First-principles data

| Compound | Space group | System | Theory | net magnetic moment μ [μB/atom] |
|---|---|---|---|---|
| hexagonal Ba3B2Cr3O12 | P-62m | - | PBE+U | 0.30 |
| Rb2MnF6 | P63mc | spins ferromagnetic | r2SCANh | 0.33 |